Calculated properties

- Mn2Ta3Ti4V (Amm2, No. 38): r²SCAN bulk modulus B 171 GPa
- GeMnRhRu (F-43m, No. 216): GGA-PBEsol (remark: without LO-TO splitting) highest optical phonon frequency at Γ 249 cm^-1